DFT results

DFT (PBEsol) gives Ba3NdZn4 (space group P4/mmm) a DOS near E_F (about ±0.2 eV) of 1.319 states/eV per atom, a DOS spin polarization near E_F of 43.39 % and a maximum site-projected spin moment of 3.199 μB.

r2SCAN meta-GGA gives monoclinic B4PAsBiSb (space group Pm) a lattice parameter along the a axis of 6.153 Å, a lattice parameter b of 3.552 Å, a lattice constant c of 11.83 Å, a density ρ of 6.257 g/cm³, a mean nearest-neighbour (NN) spacing of 2.084 Å and an angle β between the conventional lattice vectors a and c of 100.0 °.

DFT (PBEsol) predicts that rhombohedral Pb3MgS2Se2 (space group R-3m) (remark: doubtful: the gap is so narrow that the bands may be crossed or inverted) has a calculated band gap E_g of 0.1 eV.

r2SCAN meta-GGA gives tetragonal GeBi2S4 (space group I-4m2) a density ρ of 5.970 g/cm³, a mean nearest-neighbour (NN) spacing of 2.745 Å, a lattice parameter along the a axis of 5.591 Å, a lattice constant c of 11.01 Å and an average S-site bond length (first coordination sphere) of 2.786 Å.

DFT (PBEsol) gives orthorhombic InAl2Ni5 (space group Cmmm) a V/N of 12 A^3/atom.

DFT (PBEsol) predicts that In4GaP4Sb (space group Imm2) has a lowest zone-center optical phonon frequency (negative if imaginary) of 32.98 1/cm.

AM05 predicts that hexagonal TaGe (space group P63/mmc) (remark: doubtful: it includes the strain energy of another functional's geometry) has a relative total energy (P213 phase taken as zero) of 174.8 meV atom⁻¹.

PET-MAD-S 1.6 (machine-learned potential) predicts that tetragonal Sc4AlN5 (space group I4/m) has a formation energy per atom of -2.0 eV/atom.

DFT (PBEsol) predicts that tetragonal Ir2HfY (space group P4/mmm) has a formation energy per atom of -0.8 eV/atom.

r2SCAN+rVV10 predicts that Sr2TaNbN2O4 (space group P4cc) (at 2.5 GPa) (remark: doubtful) has an orientationally averaged effective hole mass (harmonic average) of 0.515 mₑ.

DFT (PBEsol) predicts that Bi2FeAlO6 (space group P4/mmm) has a total magnetic moment per atom of 0.1 Bohr magnetons per atom.

DFT (PBEsol) predicts that trigonal TaZrYO6 (space group P-31c) (remark: doubtful) has an orientationally averaged effective hole mass (harmonic average) of 1.959 mₑ.

DFT (PBEsol) predicts that trigonal Cd3MgSeTe3 (space group P3m1) (-3.6% biaxial strain in the (0001) plane, other dimensions held) has a calculated smallest valence-to-conduction band gap at the same k-point of 0.551 eV.

PET-OMAD-S (machine-learned potential) gives tetragonal Ga2NbTiAs2 (space group P4mm) (on the lattice of TiNbSi2As2) an elastic tensor component C44 of 66.58 GPa, a ν (Hill average) of 0.300, a longitudinal wave velocity of the polycrystalline aggregate of 5.763 km/s, a transverse acoustic velocity v_T in polycrystalline form of 3.080 km/s and a θ_D from the mean sound velocity of 409.9 K.

MACE-MPA-0 (machine-learned potential) predicts that monoclinic Al6CuRu2 (space group C2/m) (C2/m order) has a formation energy per atom of -0.3 eV/atom.

rVV10 predicts that triclinic CH3N3O2Se (space group P-1) has a V/N of 12 A^3/atom.